Simulation summary

vdW-DF run on willemite-II silicon nitride finished: total-energy difference E − E_P63/m = 88.03 meV/atom